Simulation summary

Crystal; Case; Functional; Remark; Result
the reaction TiF4* → TiF3* + F* on Si-terminated C54-TiSi2(111) precovered with 17.6 Ti per nm²; 1.36 nm² cell; rev-vdW-DF2; "this method missed its lab check on clean surfaces' barriers; the saddle has no imaginary mode on a rigid slab"; apparent activation barrier, referenced to the gas-phase reactant -4.46 eV
bare Pt(111); "reaction Hf(NMe2)4 → C8H23HfN4* + H* (by C-H scission; Hf(NMe2)4 = tetrakis(dimethylamido)hafnium) at a full inhibitor layer of 3-hexyne (bound by hexyne → C6H9* + ½ H2; 3.0 per nm²), less one molecule per cell,, 1.67 nm² cell"; r2SCAN+rVV10; -; "length of the reacting C–H bond in the transition-state structure 1.82 angstrom; length of the reacting H–Pt bond in the transition-state structure 1.60 angstrom; length of the reacting C–Pt bond in the transition-state structure 3.33 angstrom"
dissociative attachment of a free electron to CHF2I (gas phase, products CF2I⁻ and H); -; r2SCAN-D4//ωB97X-D3(BJ); not checked against measurements; thermochemical threshold at 0 K 1.63 eV
the reaction MoOCl3* → MoCl3* + O* on Si-terminated tetragonal MoSi2(112); -; harmonic transition-state theory on RPBE//rev-vdW-DF2; "the saddle has no imaginary mode on a rigid slab; it probably has a faster way to split"; "log10 of the forward rate constant in s⁻¹ at 200 °C 8.0; log10 of the forward rate constant in s⁻¹ at 300 °C 8.8; log10 of the forward rate constant in s⁻¹ at 400 °C 9.4; log10 k_b (s⁻¹ per site, unit coverages) at 300 °C -2.4; log10 of the reactive uptake coefficient per gas-surface collision at T = 300 °C 0.0"
wurtzite GaN containing 20.8 at.% scandium relative to total cations; stress-free, one quasi-random Ga38Sc10N48 cell, single domain; r2SCAN+rVV10; -; "e33^clamped-ion -0.89 C m⁻²; e33, ionic part 2.21 C m⁻²; clamped-ion elastic stiffness C33 395 GPa"
step in which adsorbed C2H2 and adsorbed O react to give adsorbed CHC and adsorbed OH on Rh(211); -; r2SCAN+rVV10//rev-vdW-DF2; "not checked against measurements; the slab's lower magnetic state isn't used"; energy of reaction with all species adsorbed separately -0.64 eV
intact Zn–O bond near the amorphous SiO2/amorphous InGaZnO4 interface; 0.6 Å into the amorphous SiO2 from interface 1, total charge 0, reaction: Zn-O + H2 → Zn-H + H-O; r2SCAN + transition-state theory with a kT/h prefactor; "one path at one site in one model; not checked against measurements"; "log10 of the ZPE-corrected forward rate constant in s⁻¹ at 125 °C -19.3; log10 of the ZPE-corrected forward rate constant in s⁻¹ at 400 °C -5.9; log10(k_rev/s⁻¹) with zero-point energy correction at 125 °C 9.8; log10(k_rev/s⁻¹) with zero-point energy correction at 400 °C 11.3"
one Ag atom on free-standing monolayer h-BN with a V_B + 3 O complex (single B vacancy, 3 rim atoms replaced by O); -; RPBE on r2SCAN+rVV10 geometries; not checked against measurements; through-sheet diffusion barrier from where the atom lands 3.76 eV